CaPt₃Ga₂ (space group P6/mmm) | r2SCAN | electron occupation of the 5d subshell per platinum atom 9.1 | centroid of the occupied Pt 5d PDOS (EF = 0) -3.69 eV | electron occupation of the 4s subshell per gallium atom 1.2 | centroid of the occupied Ga 4s PDOS (EF = 0) -7.37 eV | electron occupation of the 4p subshell per gallium atom 2.4 | centroid of the occupied Ga 4p PDOS (EF = 0) -4.05 eV
Ca4Ni3Zn (space group Pmm2) | r2SCAN | electron occupation of the 3d subshell per nickel atom 9.1 | centroid of the occupied Ni 3d PDOS (EF = 0) -1.56 eV | electron occupation of the 3d subshell per zinc atom 10 | centroid of the occupied Zn 3d PDOS (EF = 0) -7.37 eV
Ca3Ni2As4 (space group C2/m) | r2SCAN | electron occupation of the 3d subshell per nickel atom 9.0 | centroid of the occupied Ni 3d PDOS (EF = 0) -1.75 eV | electron occupation of the 4s subshell per arsenic atom 1.7 | centroid of the occupied As 4s PDOS (EF = 0) -11.46 eV | electron occupation of the 4p subshell per arsenic atom 4.1 | centroid of the occupied As 4p PDOS (EF = 0) -3.57 eV
CeHfV₂O₆ (space group P1) | r²SCAN+U | electron occupation of the 3d subshell per vanadium atom 3.3 | occupied V 3d band center relative to the valence band maximum -2.13 eV | electron occupation of the 2p subshell per oxygen atom 4.9 | occupied O 2p band center relative to the valence band maximum -4.93 eV